r2SCAN+rVV10 gives O3 adsorbed on bare zinc-blende ZnS(110) (coverage 0.82 per nm², intact) (remark: at best metastable, as a reacted form is lower in r2SCAN+rVV10) a Q$_{Bader}$(adsorbate), net of -0.38 e and a change in vacuum level on adsorption of 0.04 eV.

r2SCAN meta-GGA predicts that Zn solute at the Σ9 (221)[1$\bar{1}$0] STGB in fcc Rh (substitutional (Rh replaced), solute loading 4.62 atoms per nm²) has a minimum Zn-Rh distance of 2.62 Å, a shortest Zn–Zn interatomic distance of 2.69 Å, a q$_{Bader}$(Zn solute) of 0.43 e and a change in grain boundary normal expansion with respect to the clean boundary of -0.02 Å.

r2SCAN ΔSCF predicts that the complex formed by O at the C position and a Si-on-C antisite defect in 4H-SiC (4H polytype, charge +2, on the C site with 4 Si at 1.88 to 1.90 Å and the C site with 4 Si at 1.89 Å, atom: Si with 4 Si at 2.14 to 2.18 Å, part of the defect) (remark: such values missed their lab check; the frozen core may make Si's shifts 10 to 20% too large) has a Si 2p BE shift referenced to the mean over Si sites in the pristine host of -2.19 eV, an initial-state contribution to the Si 2p core-level shift relative to the average over Si sites in the perfect crystal of -1.92 eV and a core-hole screening component of the Si 2p XPS chemical shift with respect to the mean over silicon sites in the defect-free crystal of -0.27 eV.

DD-PBE0 on HSE06 geometries predicts that the complex formed by a substitutional S dopant and a substitutional Zn dopant in Si-I (charge +1, spin 1/2, about Cs symmetry, nucleus: Si with 3 Si at 2.33 to 2.35 Å and 1 Zn at 2.34 Å, 3.97 Å from the atom with the most spin) (remark: probably depends on the cell's size) has a spin density integrated over the atom's Voronoi cell of 0.008 electrons.

HSE06 hybrid DFT predicts that an O vacancy with added 2 F near the interface of monoclinic HfO2(001) on amorphous SiO2 (0.6 Å into the amorphous SiO2 from interface 1) (remark: one site in one model; not checked against measurements) has a binding energy (positive if bound) relative to 2 separate atoms of interstitial F 4.7 Å into the amorphous SiO2 (Fermi level at the VBM of monoclinic HfO2) of 6.05 eV, a binding energy (positive if bound) relative to 2 separate atoms of interstitial F 4.7 Å into the amorphous SiO2 (Fermi level at mid-gap of monoclinic HfO2) of 4.00 eV and a binding energy (positive if bound) relative to 2 separate atoms of interstitial F 4.7 Å into the amorphous SiO2 (Fermi level at the CBM of monoclinic HfO2) of 1.51 eV.

r2SCAN+rVV10 predicts that the etch step (*Ge)GeI3 + I(g) → *Ge• + GeI4(g) (I• breaking the last Ge-Ge back bond) on (111) surface of germanium with one H atop every top-layer Ge atom (cell area 1.25 nm²) (remark: this method missed its lab check on barriers; a barrierless path may exist; other bonds change too; semilocal DFT tends to lower or remove radicals' barriers; without the halogen atom's spin-orbit coupling) has a relative energy of the transition state, with the separated reactants as zero of 0.24 eV.

r2SCAN meta-GGA gives Ge on Zn's site in zinc-blende ZnSe (space group F-43m) (charge +2, atom: Se with 1 Ge at 2.41 Å and 3 Zn at 2.57 Å, 2.4 Å from the defect) a ground-state Bader charge of Se of -0.68 e and a change in Se Bader charge relative to the perfect crystal of 0.13 e.

r2SCAN meta-GGA gives C on S's site next to C on S's site in 2H-WS2 (space group P63/mmc) (2H polytype, at the measured lattice, charge -1, D3h symmetry, local vibrational mode: the 3rd highest of 5, shared by the defect's C and C) a harmonic vibrational frequency shift on substituting ¹³C for both ¹²C atoms of the defect of -25.9 1/cm.

ωB97M-V/SMD//B3LYP-D4 with no outer waters gives the aqueous [Ru(C$_{2}$H$_{8}$N$_{2}$)$_{2}$(H$_{2}$O)$_{2}$]²⁺ ion (octahedral, singlet, ligand bound by 4 amine N; ligand, in any protonation state: ethylenediamine) a lowest Ru–N_amine Wiberg bond index of 0.36, a highest Ru–amine N Wiberg bond index to the ligand of 0.43 and a Ru–OH₂ bond order (Wiberg) of 0.23.

r2SCAN+rVV10 on r2SCAN geometries gives an Rh atom dissolved interstitially in amorphous Si$_{2}$N$_{2}$O (q = +3, E$_{F}$ = E$_{g}$/2 above the VBM, average of the lowest-energy sites of all cells) (remark: not checked against measurements; a learned potential made the glass; the guest binds to a flaw of the glass in some cells) a solution energy with bulk rhodium as the reference state of 7.77 eV and a solution energy with a gas-phase Rh atom as reference of 1.99 eV.

RPBE//rev-vdW-DF2 gives the reaction Ni(tmeda)(CH3)Cl* → Ni(tmeda)Cl* + CH3* on Al-terminated Ni2Al3(10-11) (tmeda: tetramethylethylenediamine) (remark: this method puts whole depositions too far uphill; a bond is so stretched that an adsorbate may be little more than its pieces) a ΔE$_{rxn}$ (species adsorbed separately) of -1.04 eV.

harmonic transition-state theory on optB88-vdW//rev-vdW-DF2 gives SiH$_{4}$* → SiH$_{3}$* + H* on acac-precovered Mo(110) (1.7 acac/nm²) (1.75 nm² cell, acac: acetylacetonate) (remark: the same calculation in rev-vdW-DF2 missed its lab check on clean surfaces' barriers; the search may have missed a lower arrangement of the layer; no saddle, as the path falls straight to the products) a log₁₀ of the reaction probability per gas-surface collision at 300 °C, without blocking by the layer of 0.0.